Q: What does r2SCAN-D4//ωB97X-D3(BJ) give for e + ScCl$_{3}$(AsH$_{3}$) → AsH$_{3}$ + ScCl$_{3}$+ + 2e (dissociative ionization, gas phase) (remark: not checked against measurements)?
A: The thermochemical onset at 0 K is 11.43 eV.

Task: estimate the BEEF-vdW on rev-vdW-DF2 geometries result for an ordered monolayer of the thiol C2H6S (R-SH → RS* + H*, R = ethyl, H* on a surface anion) on TiO$_{2}$(101) (anatase, clean surface) (remark: this kind of calculation missed its lab check; at one density or more, protons moved, so the layer isn't quite the equation's product).
Answer: packing density with the lowest energy per molecule among 2.58, 3.45 and 5.17 2.58 molecules/nm²

Task: estimate the HSE06//r2SCAN+rVV10 result for initially pristine wurtzite-phase ZnO (10$\bar{1}$0), with 1.5 O per nm² replaced by S (in-plane supercell area: 1.34 nm2).
Answer: shift of the vacuum level from the unmodified surface, relative to the potential deep in the slab 0.26 eV

Task: estimate the DFT (r2SCAN) result for CsCl-type MgRh (Pm-3m) (remark: not checked against measurements).
Answer: ρλ at constant λ 7.73 ×10⁻¹⁶ Ω m²

Task: estimate the transition-state theory on r2SCAN+rVV10 result for the reaction Si-F + NH3 → Si-NH2 + HF of one molecule with one Si-F bond in fluorosilicate glass (SiOF) with 7% F (modelled as Si36F8O68) (at one 1.58 Å bond picked as typical, with the attacked Si bonded to F at 1.58, O at 1.60, O at 1.62 and O at 1.62 Å, and the leaving F to 1 Si) (remark: not checked against measurements; the glass is a bond-switching model; no tunnelling or back reaction).
Answer: log₁₀ A (pre-exponential factor A in s⁻¹, with zero-point correction, 900 °C) 10.5

Task: estimate the scalar-relativistic LDA result for a free pair of neutral lithium and silver atoms (lowest state found, head-on (180° c.m. scattering), c.m. energies) (remark: not checked against measurements).
Answer: closest-approach distance at 1 eV 1.515 Å, closest-approach distance at 3 eV 1.398 Å, closest-approach distance at 10 eV 1.189 Å, closest-approach distance at 30 eV 0.966 Å, closest-approach distance at 100 eV 0.716 Å and closest-approach distance at 300 eV 0.504 Å

Q: What does hybrid DFT (HSE06) give for As on Sn's site in rutile SnO2 (P42/mnm) (in its lowest form at each charge) (remark: not checked against measurements)?
A: The ΔE$_{f}$ (q = +1, E$_{F}$ = E$_{VBM}$) at a hydrostatic volume change ΔV/V$_{0}$ = -1.5% is -208 meV, the ΔE$_{f}$ (q = +1, E$_{F}$ = E$_{VBM}$) at a hydrostatic volume change ΔV/V$_{0}$ = +1.5% is 194 meV, the formation enthalpy change of the defect in charge state +1 with -2% equibiaxial strain in the (001) plane, Fermi energy at the valence-band edge is -308 meV, the formation enthalpy change of the defect in charge state +1 with +2% equibiaxial strain in the (001) plane, Fermi energy at the valence-band edge is 206 meV, the strain-induced shift in formation energy for charge state q = +1 with E$_{F}$ at the valence band maximum, uniaxial stress along [100], ε = -1% is -30 meV and the strain-induced shift in formation energy for charge state q = +1 with E$_{F}$ at the valence band maximum, uniaxial stress along [100], ε = +1% is 26 meV.

Task: estimate the ωB97X-D3(BJ) result for the complex of Ir(CH3)Cl2 with Al(CH3)2Cl formed when IrCl3 and Al(CH3)3 exchange ligands in the gas phase (triplet multiplicity).
Answer: distance between the Al and Cl atoms that become bonded in the reaction 2.16 Å and aluminum-chlorine bond order from Mayer analysis for the bond that the reaction forms 0.98